First-principles data

[PBEsol] PaN2 (Fddd): bulk modulus = 226 GPa, shear modulus = 98 GPa, Young's modulus = 257 GPa
[r2SCAN] cubic IrCoTi₂ (Fm3̄m): largest atomic moment = 1.63 μB, magnetisation = 0.35 T, size of the spin polarisation at Fermi level = 66 %, lead of parallel spins over the best other order = 26 meV per magnetic atom
[r2SCAN] monoclinic silver trifluoride (AgF₃) (C2/c): volume = 14.5 Å³ per atom
[r2SCAN] V2Al (I4/mmm), (001) surface: surface energy = 2.15 J/m²
[r2SCAN] rhombohedral TcFeF₆ (R3̄): shear modulus = 25.4 GPa, Young's modulus = 58 GPa
[r2SCAN] tetragonal GaFeMn₆Si₂ (I4/m): volume = 12.2 Å³ per atom
[r2SCAN+D3] monoclinic OsC₃O₃I₂ (C2/m): density = 4.44 g/cm³, energy above competing phases = 29 meV/atom
[r2SCAN] orthorhombic TiCuLaO₄ (Cmme): energy of formation = -2.90 eV per atom
[HSE06] orthorhombic IrLi₄O₄ (Pmmm): volume = 10.6 Å³ per atom
[r2SCAN] monoclinic V₂Cr₃TlSe₈ (C2/m) (remark: the magnetic order is undecided): largest atomic moment = 2.94 μB, magnetisation = 0.27 T, size of the spin polarisation at Fermi level = 100 %, lead of parallel spins over the best other order = -2 meV per magnetic atom
[HSE06] wurtzite magnesium telluride: calculated band gap = 3.31 eV [observed: band gap = 3.49 eV (β, wurtzite, direct)]
[r2SCAN] cubic BeCo₂Ti (Fm3̄m): density = 6.82 g/cm³, energy above competing phases = -55 meV/atom, cohesive energy = 4.83 eV/atom
[PBE] TaRe (Pm-3m): volume = 16.4 Å³ per atom
[r2SCAN] trigonal BeCaO₂ (P3₁21): density = 3.21 g/cm³, energy above competing phases = 33 meV/atom, cohesive energy = 5.96 eV/atom
[r2SCAN] trigonal YCu₃O₆H₆Cl₃ (P3̄m1): density = 3.66 g/cm³, energy above competing phases = -7 meV/atom, cohesive energy = 4.03 eV/atom
[r2SCAN] orthorhombic V₃GeC (Cmcm): net moment = 0.00 μB per atom
[PBE] tetragonal La₂Sb (I4/mmm), (112)-oriented surface: surface energy = 0.71 J/m²
[r2SCAN0] Cs3Ca2Br7 (I4/mmm): net moment = 0.00 μB per atom
[the learned potential PET-OMATPES, at its own relaxed structure and not DFT's] Sr2CoZr2O7 (P1): volume in a learned potential, at its own relaxed structure = 14.53 Å³ per atom, formation energy in a learned potential, at its own relaxed structures = -3.027 eV per atom, energy above rivals in a learned potential, at its own relaxed structures = 159 meV per atom
[r2SCAN+rVV10] rhombohedral ScMgCuS₃ (R3m): energy of formation = -1.52 eV per atom
[PBE] monoclinic Cu₄Na₂S₃ (C2/m): energy of formation = -0.51 eV per atom
[PBE] cubic rhenium trioxide (ReO₃) (Fd3̄m): bulk modulus = 129 GPa [observed: ReO3 (monoclinic): bulk modulus = 96 GPa]
[r2SCAN] monoclinic ZrY₂CaO₆ (P2₁): net moment = 0.00 μB per atom
[r2SCAN] orthorhombic OsWB (Ima2): density = 18.21 g/cm³, energy above competing phases = 100 meV/atom, cohesive energy = 7.58 eV/atom, states at Fermi level = 0.33 per eV per atom